According to r2SCAN+rVV10, a top In atom (originally bonded to 5 O) carrying 3 Cl and 1 CH3CN (the surface has 3 H on its O atoms) on clean In2O3(111), bixbyite (D5_3) structure (simulation cell with a 1.78 nm² cross-section parallel to the surface) (remark: a state may be metastable) has an atoms-in-molecules (AIM) Bader charge of In of 1.81 e, a total ligand charge from Bader analysis of -1.78 e, an outward displacement Δz of the indium atom of 2.62 Å, a shortest bond length between the In atom and the surface of 2.14 Å and a number of remaining In–surface bonds of 1.